ScZr₅N₆ (C2/m) by r2SCAN => number of 3d electrons per scandium atom in filled states 1.5, occupied Sc 3d band center relative to the Fermi level -4.27 eV, number of 4d electrons per zirconium atom in filled states 2.4, occupied Zr 4d band center relative to the Fermi level -4.27 eV, number of 2p electrons per nitrogen atom in filled states 4.2, occupied N 2p band center relative to the Fermi level -5.14 eV
BaHgPuTe3 (P21/m) by r2SCAN+rVV10 => number of 5p electrons per barium atom in filled states 6.0, occupied Ba 5p band center relative to the Fermi level -13.52 eV, number of 5d electrons per mercury atom in filled states 9.9, occupied Hg 5d band center relative to the Fermi level -7.13 eV, number of 6d electrons per plutonium atom in filled states 2.3, number of 5f electrons per plutonium atom in filled states 5.4
KNaIn2Br6 (R3) by r2SCAN+rVV10 => number of 3p electrons per potassium atom in filled states 6.0, occupied K 3p band centre relative to the VBM -12.98 eV, number of 5s electrons per indium atom in filled states 1.4, occupied In 5s band centre relative to the VBM -3.58 eV, number of 5p electrons per indium atom in filled states 1.2, number of 4p electrons per bromine atom in filled states 5.5
Ni2MnSnO6 (R3) by r2SCAN+U => number of 3d electrons per nickel atom in filled states 8.2, occupied Ni 3d band centre relative to the VBM -2.54 eV, number of 3d electrons per manganese atom in filled states 4.8, occupied Mn 3d band centre relative to the VBM -4.27 eV, number of 5s electrons per tin atom in filled states 0.6, occupied Sn 5s band centre relative to the VBM -7.12 eV
Y₃Zn₂In₄ (C2/m) by r2SCAN => number of 5p electrons per indium atom in filled states 2.5, occupied In 5p band center relative to the Fermi level -2.60 eV
LaSc₄Cu₅ (P4/mmm) by r2SCAN => number of 5d electrons per lanthanum atom in filled states 2.6, occupied La 5d band center relative to the Fermi level -1.77 eV, number of 4f electrons per lanthanum atom in filled states 0.2, occupied La 4f band center relative to the Fermi level -1.32 eV, number of 3d electrons per scandium atom in filled states 1.9, occupied Sc 3d band center relative to the Fermi level -1.89 eV
C₁₂H₁₇ClFNO (P2₁) by r2SCAN+rVV10 => number of 2p electrons per nitrogen atom in filled states 3.7, occupied N 2p band centre relative to the VBM -7.31 eV, number of 3p electrons per chlorine atom in filled states 5.7, occupied Cl 3p band centre relative to the VBM -0.67 eV, number of 2p electrons per fluorine atom in filled states 5.3, occupied F 2p band centre relative to the VBM -5.54 eV
Ag2MgInF7 (Imma) by r2SCAN => number of 2p electrons per fluorine atom in filled states 5.7, occupied F 2p band centre relative to the VBM -3.98 eV